Computed values

With r2SCAN, we obtain for Y₄CoSn₈ intermetallic in No. 25 a Fermi-level density of states normalized to its average on the fuller side of 0.576 and an avg. density of states g(E) (fuller side) of 0.72 per eV per atom.